{"formula": "TiSi2 (titanium disilicide)", "sg": "Cmcm, #63", "case": "O atoms dispersed at random in the lattice interstices, 6.1 for every 100 atomic sites of the perfect crystal", "xc": "DFT-PBEsol", "remark": "the interstitials may not be on their most stable site", "energy change per interstitial if started instead on the site found by a later DFT search [eV]": -0.12}